BaPdGaAl (R3m) was studied in r2SCAN, where its volume equals 24.9 A^3/atom.